Simulation summary

formula & symmetry & case & functional & remark & result \\
\hline
Mg$_{6}$ZnGa & C2/m, no. 12 & - & SCAN+rVV10 & - & electronic density of states near the Fermi level (within about 0.4 eV) 0.376 states/eV per atom \\
kotulskite (PdTe) & P63/mmc & (11-20) surface, 6.2 Å film & r2SCAN & doubtful & electronic density of states near the Fermi level (within about 0.2 eV) 0.450 states/eV per atom \\
LiIn$_{2}$BiSe$_{2}$ & I$\bar{4}$m2, no. 119 & - & PET-OMAD-S (machine-learned potential) & - & average volume per atom 29.5 Å^3/atom \\
Ta$_{3}$Nb$_{2}$CrC$_{6}$ & P3m1, no. 156 & Ni-for-Cr substitution ($\mathrm{Ni_{Cr}}$), 1/4 substitution & AM05 & doubtful & M$_{tot}$ per cell 5.702 μB \\